First-principles data

Q: What does AM05 give for a Zn atom occupying a Tl lattice site in TlTaF6 (space group R-3) (substituted fraction x = 1/4)?
A: The net spin magnetisation per cell is 1 Bohr magnetons and the largest local magnetic moment (spin contribution) is 0.742 Bohr magnetons.

Task: estimate the rVV10 result for S substituting for F (site 3 of 3) in Ge2SnF8 (space group C2/m) (1 in 24) (remark: doubtful: the cell isn't fully relaxed).
Answer: net spin magnetisation per cell 1 Bohr magnetons and largest local magnetic moment (spin contribution) 0.287 Bohr magnetons

Task: estimate the r2SCAN+D3(BJ)-ATM result for a Mo atom occupying a Ga lattice site in chalcopyrite AgGaSe2 (substituted fraction x = 1/10).
Answer: net spin magnetisation per cell 1.009 Bohr magnetons and largest local magnetic moment (spin contribution) 0.765 Bohr magnetons

Q: What does r2SCAN+rVV10 give for Bi substituting for Pt in 1T-PtS2 (space group P-3m1) (1 in 9)?
A: The net spin magnetisation per cell is 1 Bohr magnetons and the largest local magnetic moment (spin contribution) is 0.099 Bohr magnetons.